4H-CSi, pair made of a Mg-for-Si substitution and a F interstitial defect, 4H polytype, charge +1, spin 1, on the quasi-cubic site of Si, about Cs symmetry, nucleus: Si with 4 C at 1.85 to 1.89 Å, 1.85 Å from the atom with the most spin, mean of 2 alike, the higher in isotropic coupling's size of 2 such by r2SCAN on HSE06 geometries => net spin on the atom (in its Voronoi cell) -0.002 electrons
wurtzite AlN (P6₃mc), pair made of a Hf-for-Al substitution and a Zr-for-Al substitution, charge -1, spin 1/2, about Cs symmetry, nucleus: Hf with 5 N at 2.08 to 2.86 Å, part of the defect, 2.78 Å from the atom with the most spin by PBEsol on HSE06 geometries => net spin on the atom (in its Voronoi cell) 0.179 electrons
zinc-blende Si₀.₅Ge₀.₅ (F4̄3m), Cd-for-Si substitution, an ordered alloy, charge -1, spin 1/2, about Cs symmetry, nucleus: Si with 4 Ge at 2.40 Å, 5.95 Å from the atom with the most spin, mean of 2 alike by DD-PBE0 on HSE06 geometries (remark: sensitive to the k-mesh) => net spin on the atom (in its Voronoi cell) 0.016 electrons
ordered Hf₀.₅Zr₀.₅O₂ (Pc), pair made of an Al-for-Zr substitution and a W-for-Hf substitution, polar orthorhombic phase, Hf and Zr in alternate (001) planes, charge -2, spin 3/2, about C1 symmetry, nucleus: Zr with 7 O at 2.05 to 2.24 Å, 3.42 Å from the atom with the most spin by r2SCAN on HSE06 geometries => net spin on the atom (in its Voronoi cell) 0.011 electrons
HfO₄Si (I4₁/amd), pair made of a P-for-Si substitution and a Ti-for-Hf substitution, charge 0, spin 1/2, about C2v symmetry, nucleus: O with 1 Si at 1.63 Å, 1 Ti at 2.09 Å and 1 Hf at 2.21 Å, 2.09 Å from the atom with the most spin, mean of 2 alike by r2SCAN on HSE06 geometries => net spin on the atom (in its Voronoi cell) 0.015 electrons
monoclinic HfO2 (P21/c), Ti on Hf's site next to interstitial N, charge +2, spin 1/2, about C1 symmetry, nucleus: Hf with 7 O at 2.06 to 2.28 Å and 1 N at 2.43 Å, 2.43 Å from the atom with the most spin by HSE => net spin on the atom (in its Voronoi cell) -0.007 electrons, net p spin on the atom (in its PAW sphere) -0.001 electrons, net d spin on the atom (in its PAW sphere) -0.006 electrons
diamond cubic Si (Fd3̄m), pair made of Bi on a lattice site and S on a lattice site, charge 0, spin 1/2, about Cs symmetry, nucleus: Si with 4 Si at 2.34 to 2.36 Å, 5.82 Å from the atom with the most spin, mean of 2 alike by r2SCAN on HSE06 geometries (remark: probably depends on the cell's size) => net spin on the atom (in its Voronoi cell) 0.006 electrons
cubic O₃Y₂, pair made of a Ca-for-Y substitution and a Ge-for-Y substitution, charge +2, spin 1, on the Y site with 6 O at a mean 2.28 Å and the Y site with 6 O at a mean 2.28 Å, about C1 symmetry, nucleus: Y with 6 O at 2.20 to 2.46 Å, 4.7 Å from the atom with the most spin by DD-PBE0 on HSE06 geometries => net spin on the atom (in its Voronoi cell) -0.013 electrons
zinc-blende AsGa (F4̄3m), pair made of an As antisite on the Ga site and an O-for-As substitution, charge 0, spin 1/2, about C3v symmetry, nucleus: Ga with 4 As at 2.45 to 2.49 Å, 6.82 Å from the atom with the most spin, mean of 6 alike by DD-PBE0 on HSE06 geometries (remark: this charge is never the stable one; the cell is far too small for this state) => net spin on the atom (in its Voronoi cell) 0.014 electrons
α-GaN, pair made of a Fe-for-Ga substitution and a Si-for-Ga substitution, charge +1, spin 5/2, about C1 symmetry, nucleus: Ga with 4 N at 1.94 to 1.96 Å, 3.2 Å from the atom with the most spin by r2SCAN on HSE06 geometries => net spin on the atom (in its Voronoi cell) 0.011 electrons
ZrSiO4 (I41/amd), Al on Si's site next to Y on Zr's site, charge -1, spin 1/2, about Cs symmetry, nucleus: Al with 4 O at 1.70 to 1.80 Å, part of the defect, 1.8 Å from the atom with the most spin by DD-PBE0 on HSE06 geometries => net spin on the atom (in its Voronoi cell) -0.004 electrons
alpha-quartz SiO2 (P3221), Re on Si's site, charge 0, spin 1/2, about C2 symmetry, nucleus: Re with 4 O at 1.86 to 1.89 Å, part of the defect and with the most spin by PBEsol on HSE06 geometries => net spin on the atom (in its Voronoi cell) 0.689 electrons
m-O₂Zr, pair made of a Ga-for-Zr substitution and a Ti-for-Zr substitution, charge 0, spin 1/2, about C1 symmetry, nucleus: O with 1 Ti at 2.08 Å and 3 Zr at 2.19 to 2.38 Å, 2.47 Å from the atom with the most spin by r2SCAN on HSE06 geometries (remark: a lower, rearranged state exists) => net spin on the atom (in its Voronoi cell) 0.085 electrons
quartz-type GeO₂, pair made of a F-for-O substitution and a F-for-O substitution, charge +1, spin 1/2, about C1 symmetry, nucleus: Ge with 4 O at 1.73 to 1.74 Å, 3.39 Å from the atom with the most spin by DD-PBE0 on HSE06 geometries (remark: this charge is never the stable one) => net spin on the atom (in its Voronoi cell) 0.016 electrons
zinc-blende GaP, pair made of a Si-for-Ga substitution and a Ga vacancy, charge -1, spin 1/2, about C1 symmetry, nucleus: P with 4 Ga at 2.36 to 2.40 Å, 3.84 Å from the atom with the most spin by r2SCAN on HSE06 geometries => net spin on the atom (in its Voronoi cell) 0.045 electrons
BN (F4̄3m), Cr-for-B substitution, charge -1, spin 2, about Cs symmetry, nucleus: Cr with 4 N at 1.84 to 1.87 Å, part of the defect and with the most spin by DD-PBE0 on HSE06 geometries => net spin on the atom (in its Voronoi cell) 3.253 electrons
diamond-cubic Ge (Fd-3m), C on Ge's site next to a vacancy of Ge, at the measured lattice, charge -3, spin 1/2, about Cs symmetry, nucleus: Ge with 4 Ge at 2.45 to 2.46 Å, 5.8 Å from the atom with the most spin, mean of 2 alike by r2SCAN on HSE06 geometries => net spin on the atom (in its Voronoi cell) 0.015 electrons
C (Fd-3m), Ti on C's site, charge +1, spin 1/2, about C1 symmetry, nucleus: C with 4 C at 1.52 to 1.55 Å, 3.91 Å from the atom with the most spin by r2SCAN on HSE06 geometries => net spin on the atom (in its Voronoi cell) 0.014 electrons
anatase O₂Ti (I4₁/amd), Mn-for-Ti substitution, charge +1, spin 2, about Cs symmetry, nucleus: Mn with 6 O at 1.84 to 1.94 Å, part of the defect and with the most spin by DD-PBE0 on HSE06 geometries (remark: a lower, rearranged state exists; a state with opposed spins is lower; the ground state is unsure) => net spin on the atom (in its Voronoi cell) 2.765 electrons
sinoite (N₂OSi₂), Sc-for-Si substitution, charge +1, spin 1, about C1 symmetry, nucleus: Si with 1 O at 1.61 Å and 3 N at 1.71 to 1.75 Å, 1.75 Å from the atom with the most spin by DD-PBE0 on HSE06 geometries => net spin on the atom (in its Voronoi cell) -0.004 electrons
MgO (Fm-3m), N on O's site next to Ti on Mg's site, charge -1, spin 1, about C2 symmetry, nucleus: Ti with 1 N at 2.08 Å and 5 O at 2.19 to 2.20 Å, part of the defect and with the most spin by DD-PBE0 on HSE06 geometries => net spin on the atom (in its Voronoi cell) 1.672 electrons
β-N₄Si₃, pair made of a Hf-for-Si substitution and a Si antisite on the N site, charge -2, spin 1/2, on the N site with 3 Si at a mean 1.74 Å, about C1 symmetry, nucleus: Hf with 4 N at 2.07 to 2.93 Å, part of the defect, 2.78 Å from the atom with the most spin by PBEsol on HSE06 geometries => net spin on the atom (in its Voronoi cell) 0.171 electrons
β-Ga2O3 (C2/m), As on Ga's site, charge +1, spin 1/2, on the Ga site with 4 O at a mean 1.84 Å, about Cs symmetry, nucleus: O with 1 As at 1.80 Å and 2 Ga at 1.96 Å, 1.8 Å from the atom with the most spin by r2SCAN on HSE06 geometries (remark: this charge is never the stable one) => net spin on the atom (in its Voronoi cell) 0.187 electrons